Computed values

PBEsol on HSE06 geometries gives the Zn$_{\mathrm{Al}}$–Ge$_{\mathrm{Al}}$ complex in aluminum nitride (charge +1, spin 1/2, about C1 symmetry, nucleus: Al with 4 N at 1.87 to 1.90 Å, 1.9 Å from the atom with the most spin, the lower in isotropic coupling's size of 2 such) (remark: the isotropic part lacks core polarization) an isotropic ²⁷Al hyperfine coupling a of -15.1 MHz and an axial ²⁷Al hyperfine coupling b (A∥ = a + 2b) of 0.53 MHz.